Calculations on a chromium dopant on a silicon site (Cr(Si)) in β-silicon nitride [P63/m, No. 176] (charge 0, spin 1, about Cs symmetry, nucleus: N with 2 Si at 1.71 to 1.72 Å and 1 Cr at 1.84 Å, 1.84 Å from the atom with the most spin, mean of 2 alike) with PBEsol on HSE06 geometries yield an a_iso(¹⁴N) of -3.61 MHz, a ¹⁴N dipolar HFCC A_dip (A∥ = A_iso + 2A_dip) of 1.04 MHz, a ¹⁴N quadrupole coupling constant e²qQ/h of -1.45 MHz and a Voronoi atomic spin population ρ of 0.047 electrons.
Calculations on the complex formed by an iron dopant on a gallium site and a vacancy on the nitrogen sublattice (Fe(Ga)–V(N)) in wurtzite gallium nitride [P63mc, No. 186] (charge 0, spin 2, about Cs symmetry, nucleus: N with 3 Ga at 1.92 to 1.95 Å and 1 Fe at 1.99 Å, 1.99 Å from the atom with the most spin) with PBEsol on HSE06 geometries yield an a_iso(¹⁴N) of 3.01 MHz, a ¹⁴N dipolar HFCC A_dip (A∥ = A_iso + 2A_dip) of 0.66 MHz, a ¹⁴N quadrupole coupling constant e²qQ/h of -0.73 MHz and a Voronoi atomic spin population ρ of 0.137 electrons.
With r2SCAN on HSE06 geometries, we obtain for the complex formed by a boron dopant on an aluminum site and a vacancy on the aluminum sublattice (B(Al)–V(Al)) in wurtzite aluminum nitride [P63mc, No. 186] (charge -2, spin 1/2, about C1 symmetry, nucleus: N with 1 B at 1.68 Å and 3 Al at 1.92 to 1.94 Å, 2.5 Å from the atom with the most spin) (remark: in a test radical the isotropic part was over 25% off the all-electron value) an a_iso(¹⁴N) of 18.2 MHz and a ¹⁴N dipolar HFCC A_dip (A∥ = A_iso + 2A_dip) of 4.27 MHz.